Calculated properties

We ran DD-PBE0 on HSE06 geometries on O_i-Ti_In in cubic indium sesquioxide (charge +2, spin 1/2, on the In site with 6 O at a mean 2.19 Å, about C1 symmetry, nucleus: In with 6 O at 2.08 to 2.29 Å, 3.21 Å from the atom with the most spin) (remark: the isotropic part lacks core polarization) and found that its isotropic ¹¹⁵In hyperfine coupling a is -16.8 MHz and its axial ¹¹⁵In hyperfine coupling b (A∥ = a + 2b) is -0.33 MHz.